Crystal, Space group, Method, Result
Zr2NiIr, Pmn2_1, r2SCAN, PDOS(E_F) of zirconium 4d orbitals per eV per atom of Zr 1.05; PDOS(E_F) of nickel 3d orbitals per eV per atom of Ni 0.42; PDOS(E_F) of iridium 5d orbitals per eV per atom of Ir 0.24
EuAg2SiSe4, I222, r²SCAN+rVV10 shifted to the HSE06 gap, calculated optical absorption onset relative to E_g 0.67 eV; photon energy at which the direct absorption coefficient reaches 10 μm⁻¹ 2.82 eV; direct optical absorption coefficient α at λ = 589 nm 0.99 per μm; limiting efficiency of a 0.5-micrometre-thick solar cell based on the direct absorption spectrum 16.1 %